Calculated properties

Mo_N(inner) in freestanding 1L MoSi2N4; dielectric-dependent range-separated hybrid r2SCAN; stable defect charge q (E_F = midgap) 0.00 e; largest stable q (signed) 1 e; most negative stable charge state -1 e
O on Se's site in free-standing monolayer 2H-MoSe2; HSE06; stable defect charge q (E_F = midgap) 0.00 e; single stable charge state 0.00 e
in-plane O_S + V_S pair in a suspended 2H-MoS2 monolayer; r2SCAN+rVV10; stable defect charge q (E_F = midgap) 0.00 e
Nb on Mo's site beside a vacancy of Te in free-standing monolayer 2H-MoTe2; r2SCAN+rVV10; stable defect charge q (E_F = midgap) -1 e
an adatom of N on free-standing monolayer 1T-HfS2; rev-vdW-DF2 (remark: a further charge may be stable); stable defect charge q (E_F = midgap) 0.00 e
a vacancy of S in free-standing monolayer 2H-WS2; rev-vdW-DF2; stable defect charge q (E_F = midgap) 0.00 e
Mo interstitial embedded within the layer of free-standing single-layer Janus 2H-MoSSe; r2SCAN+rVV10; stable defect charge q (E_F = midgap) 0.00 e
O on Se's site in free-standing monolayer WSe2 (2H) under 4% biaxial tension; HSE06; stable defect charge q (E_F = midgap) 0.00 e; single stable charge state 0.00 e